{"compound": "CdZn₄S₃Se₂", "space_group": "R3m, No. 160", "system": "in the MgZn₄S₃Se₂ lattice", "method": "DFT-PBEsol", "lowest optical phonon at the zone centre (negative if imaginary) [cm⁻¹]": 34.46}
{"compound": "ZrSn₂S₄Se₂", "space_group": "P3m1, No. 156", "method": "HSE06+D3(BJ)", "volume [Å³ per atom]": 22}
{"compound": "Sc₂Se₃ (scandium(III) selenide)", "space_group": "Pnma, No. 62", "system": "(001) biaxial strain, ε = +4.5%", "method": "SevenNet-0 (machine-learned potential)", "volume [Å³ per atom]": 22}
{"compound": "LiFeBr₄", "space_group": "Cmmm, No. 65", "method": "PBE0", "volume [Å³ per atom]": 28}
{"compound": "CaAuB", "space_group": "P6̄m2, No. 187", "method": "N12", "density of states within about 0.2 eV of the Fermi level [states/eV per atom]": 0.604, "Drude plasma energy (mean over directions) [eV]": 6.514, "Drude plasma energy (in the basal plane) [eV]": 7.385, "Drude plasma energy (along c) [eV]": 4.272, "resistivity times mean free path, ρλ (mean over directions) [10⁻¹⁶ Ω m²]": 8.901, "resistivity times mean free path, ρλ (in the basal plane) [10⁻¹⁶ Ω m²]": 7.596}
{"compound": "CdSiBr₆", "space_group": "R3̄, No. 148", "method": "DFT (r2SCAN)", "energy of formation [eV per atom]": -0.8}
{"compound": "CsInTe₂", "space_group": "I4̄m2, No. 119", "method": "evGW0@r²SCAN", "calculated smallest direct gap [eV]": 2.009}
{"compound": "KNaHgTe₂", "space_group": "I4̄m2, No. 119", "method": "DFT (r2SCAN)", "hole mass (harmonic mean over directions) [m_e]": 0.180}
{"compound": "CuHg₂GaTe₂S₂", "space_group": "C2, No. 5", "method": "optPBE-vdW", "volume [Å³ per atom]": 28}
{"compound": "MgCdS₂", "space_group": "P3m1, No. 156", "system": "-2% [11̄00] uniaxial strain", "method": "DFT (r2SCAN)", "mean transverse strain [%]": 0.710}
{"compound": "SrCu2SiS4", "space_group": "I-42m", "method": "DFT (r2SCAN)", "lattice constant a [Å]": 6.208, "lattice constant c [Å]": 8.194, "density [g/cm³]": 3.902, "mean distance to the nearest neighbour [Å]": 2.294, "experimental value": "SrCu2SiS4 (phase not stated): density = 3.825 g/cm³ (X-ray density, trigonal)"}
{"compound": "ZrHf₂SSe₅", "space_group": "P3m1, No. 156", "system": "P = 1 GPa", "method": "rVV10", "lowest optical phonon at the zone centre (negative if imaginary) [cm⁻¹]": 21.15}